DFT results

We ran r²SCAN+rVV10 on a Pca2_1 ZrO₂ (111) slab in vacuum (3 cation layers) (bulk P along [001], 4 surface oxygen per face per 46 Å² cell replaced, each by 2 fluorine atoms) (remark: not checked against measurements; it may have no barrier to the lower form; only metastable; the k-mesh can miss a band edge) and found that its ionization potential E_vac − E_VBM at the positively polarized surface is 9.46 eV, its ionization potential (IP) of the negative polar face is 9.97 eV, its electron affinity of the positive polar surface is 4.76 eV, its χ (P⁻ surface) is 5.27 eV and its computed band gap (counting any surface states) is 4.7 eV.
We ran one-shot HSE06 on r²SCAN+rVV10 orbitals and geometries on an isolated GaN(110) slab of 10 cation planes built from the B1 (Fm-3m) phase (nothing adsorbed on either face) (remark: this method missed its lab check; it may have no barrier to the lower form; only metastable; the k-mesh can miss a band edge) and found that its ionisation energy from the bulk band edge (mean of both faces) is 5.75 eV.
When a free-standing (001) film of 6 cation layers cut from monoclinic (P21/c) Hf0.5Zr0.5O2 (Hf and Zr in alternate planes, with 1 × (O replaced by 2 Cl) on each face per 27 Å² cell) is calculated with HSE06 on r²SCAN+rVV10 geometries (remark: not checked against measurements; the k-mesh can miss a band edge), the ionisation energy I measured to the upper of the slab's two vacuum levels is 9.03 eV, the IE (lower-E_vac face) is 8.59 eV, the electron affinity of the surface with the higher vacuum level is 4.19 eV, the χ (surface with lower E_vac) is 3.76 eV and the computed band gap (counting any surface states) is 4.8 eV.
We ran one-shot HSE06 on r²SCAN+rVV10 orbitals and geometries on an unsupported (112) nanosheet comprising 16 cationic layers of t-HfO₂ (P42/nmc) (3.6 x 3.6 x 5.2 Å reference cell for hkl, uncovered surfaces, symmetry kept fixed) (remark: this method missed its lab check; keeps its phase only while its symmetry is held; the k-mesh can miss a band edge) and found that its ionisation energy from the bulk band edge (mean of both faces) is 6.85 eV.
We ran HSE06 on r²SCAN+rVV10 geometries on an isolated MgO(110) slab of 7 cation planes built from the B1 (Fm-3m) phase (nothing adsorbed on either face) (remark: not checked against measurements; the k-mesh can miss a band edge) and found that its mean IE of the two faces is 5.49 eV, its average electron affinity (EA) of the top and bottom surfaces is 1.99 eV and its computed band gap (counting any surface states) is 3.5 eV.
When an unsupported (100) nanosheet of 5 cation layers taken from the θ polymorph of Al₂O₃ (C2/m) (hkl relative to a 11.8 Å × 2.9 Å × 5.6 Å cell, unpassivated) is calculated with one-shot HSE06 on r²SCAN+rVV10 orbitals and geometries (remark: this method missed its lab check; the k-mesh can miss a band edge), the ionisation energy I from bulk Ev at the face with higher E_vac is 10.50 eV and the ionization energy from the bulk VBM at the surface with the lower vacuum level is 7.88 eV.
When a free-standing (0001) film of 9 cation layers cut from layered hexagonal (P63/mmc) AlN (hkl relative to a 3.3 Å × 3.3 Å × 4.1 Å cell, unpassivated) is calculated with HSE06 on r²SCAN+rVV10 geometries (remark: this method missed its lab check; the k-mesh can miss a band edge), the ionisation energy from the bulk band edge (mean of both faces) is 5.48 eV.
When a freestanding anatase-phase (I41/amd) TiO₂ nanosheet with (001) faces and 6 cation layers (pristine surfaces, ε_biaxial = +2%) is calculated with r²SCAN+rVV10 (remark: not checked against measurements; the k-mesh can miss a band edge), the mean IE of the two faces is 6.66 eV, the average electron affinity (EA) of the top and bottom surfaces is 4.61 eV and the computed band gap (counting any surface states) is 2.0 eV.
When a free-standing (100) film of 8 cation layers cut from α-PbO2-type (Pbcn) GeO2 (indexed on a 4.3 × 5.3 × 4.8 Å cell, bare) is calculated with one-shot HSE06 on r²SCAN+rVV10 orbitals and geometries (remark: not checked against measurements; the k-mesh can miss a band edge), the mean IE of the two faces is 9.66 eV, the average electron affinity (EA) of the top and bottom surfaces is 6.07 eV and the computed band gap (counting any surface states) is 3.6 eV.
When an unsupported (101) nanosheet comprising 6 cationic layers of t-HfO₂ (P42/nmc) (indexed on a 3.6 × 3.6 × 5.2 Å cell, bare, doped with 1 La for Hf and 1 F for O per 45 Å² cell, dopants in the outermost cation layer) is calculated with one-shot HSE06 on r²SCAN+rVV10 orbitals and geometries (remark: not checked against measurements; the doped film is only metastable; the k-mesh can miss a band edge), the ionisation energy at the face closer to the dopants is 7.41 eV, the IP (far surface) is 7.90 eV, the electron affinity χ on the dopant side is 1.48 eV, the electron affinity Eea of the film face away from the dopants is 1.98 eV and the computed band gap (counting any surface states) is 5.9 eV.